{"compound": "tetragonal TiCaO3", "space_group": "P4mm", "method": "DFT (PBEsol)", "remark": "doubtful", "birefringence (n_e − n_o)": -0.131, "experimental value": "TiCaO3 (perovskite, Pnma): size of the birefringence 0.017 (at 589 nm)"}
{"compound": "cubic SnRb2Br6", "system": "3 GPa", "method": "DFT (PBEsol)", "birefringence (n_e − n_o)": 0.000}
{"compound": "tetragonal Th2N2Se", "space_group": "I4/mmm", "method": "r2SCAN meta-GGA", "remark": "doubtful: two programs disagree under PBEsol", "birefringence (n_e − n_o)": -0.196}